- ordered In₀.₆Ga₀.₄As in C2, (100) surface plane, thickness t = 18.7 Å: r²SCAN computed smallest direct gap 0.981 eV
- Nb₂Rh₂InSb in I4̄2d: sX-LDA computed smallest direct gap 0.572 eV
- K₂HgTe₂ in C2/m: HSE06 computed smallest direct gap 2.490 eV
- Cs₂AgCuBr₆ in I4/mmm, (100) surface plane, thickness t = 11.1 Å: SOGGA computed smallest direct gap 0.407 eV
- AsS₂ in C2, ultrathin sheet, N = 2 layers: HSE06+D3 computed smallest direct gap 3.281 eV, hole mass (harmonic mean over directions) 0.580 m_e
- MgBe₂Se₃ in Cc, (010) surface plane, thickness t = 11.5 Å: HSE06 computed smallest direct gap 3.808 eV
- Ga₄N₃As in Cm, (010) surface plane, thickness t = 6.7 Å: HSE06 computed smallest direct gap 1.951 eV
- SnGe₄S₂Te₃ in R3m: HSE06 computed smallest direct gap 0.962 eV
- Ba₂ZnAsSb in P2₁/m, (010) surface plane, thickness t = 11.5 Å: HSE06 computed smallest direct gap 1.232 eV
- Ag2B2SSe3 in C2, (100) surface, 13.5 Å film: PBEsol computed smallest direct gap 1.691 eV
- InGa₅TeSe₅ in Cm, ultrathin sheet, N = 2 layers: HSE12s computed smallest direct gap 2.205 eV
- ordered Mg₀.₅Cd₀.₅S in Pna2₁, (100) surface plane, thickness t = 10.6 Å: PBEsol computed smallest direct gap 2.238 eV
- CdGa₂GeO₆ in C2/c, (001) surface plane, thickness t = 7.9 Å: PBEsol+D3(BJ) computed smallest direct gap 1.171 eV
- MgCdSTe in R3m, (112̄0) surface plane, thickness t = 4.3 Å: HSE06 computed smallest direct gap 3.424 eV
- Pb₄SnSe₂Te₃ in Cm, (010) surface plane, thickness t = 4.4 Å: r²SCAN computed smallest direct gap 1.557 eV
- BeZn₂Te₃ in Imm2, (100) surface plane, thickness t = 6.3 Å: HSE12 computed smallest direct gap 2.899 eV
- MgCd₃S₂Se₂ in R3m, (112̄0) surface plane, thickness t = 6.3 Å: r2SCAN+D3(BJ)-ATM computed smallest direct gap 2.274 eV
- CsRb4I5 in R-3m: HSE06 computed smallest direct gap 4.792 eV
- RbLaSe₂ in R3̄m: GW (G0W0 from r2SCAN) computed smallest direct gap 3.743 eV
- BaCaCdPAs in Cmc2₁, (110) surface plane, thickness t = 12.7 Å: LDA computed smallest direct gap 0.762 eV
- In₄GaAsSb₄ in Imm2, (010) surface plane, thickness t = 9.0 Å: HISS computed smallest direct gap 1.239 eV
- NbSe₂IBr in P1̄, ultrathin sheet, N = 4 layers: r2SCAN+rVV10 computed smallest direct gap 1.203 eV
- InGa₃N₂As₂ in R3m, (112̄0) surface plane, thickness t = 3.6 Å: PBEsol computed smallest direct gap 1.649 eV
- Na2PdSe2 in Cmc21, (100) surface, 3.7 Å film: HISS computed smallest direct gap 2.332 eV
- InRhO₃ perovskite: HISS computed smallest direct gap 3.389 eV
- In4AlN3P2 in R3m, (11-20) surface, 5.5 Å film: HISS+SOC computed smallest direct gap 1.874 eV
- BiSO in I4/mmm: HSE06 computed smallest direct gap 1.715 eV, hole mass (harmonic mean over directions) 0.339 m_e
- TlInSe, film, in (100) orientation,, around 11 Å in thickness, indices relative to the ordered structure's axes, outermost Tl exchanged for Cs: LDA computed smallest direct gap 0.370 eV
- Ca₂GaGeAs in P2₁/m, (010) surface plane, thickness t = 4.1 Å: HSE06 computed smallest direct gap 0.904 eV
- Ge₃O₄, film, in (010) orientation,, t ≈ 12 Å, outermost O atoms replaced with S: HSE06 computed smallest direct gap 2.331 eV
- Pb₃Sn₂SeTe₄ in I4/mmm: HISS computed smallest direct gap 0.440 eV
- laurionite-type HPbOI, (010) surface plane, thickness t = 8.3 Å: r²SCAN computed smallest direct gap 3.358 eV